Compound, Symmetry, Method, Debye temperature derived from elastic moduli [K]
AlMg₂AgO₄, I4̄2m, DFT-PBEsol, 447.6